DFT results

formula  space group  method  V/N [Å3/atom]
Ti2ZnGe  P4/mmm  PET-MAD-S 1.6 (machine-learned potential)  15.2
K3Lu3Se2S4  #12  CAM-B3LYP  26.6
ScLa2Y intermetallic  #123  DFT-r2SCAN  33.4
Ti4CO  P2/m  DFT-PBEsol  12.3
Sr2Sc intermetallic  #166  DFT-HSE06  42.7
vacancy-ordered double perovskite Rb2PtBr6  #225  CHGNet 0.3.0 (machine-learned potential)  33.4
RbZnBi intermetallic  #187  DFT-PBEsol  35.4
Y4AuZn intermetallic  #123  OFR2  26.0